rhombohedral Li₁₂Ge₂S₅ (space group R3̄m) by r2SCANh => heat of formation -1.26 eV per atom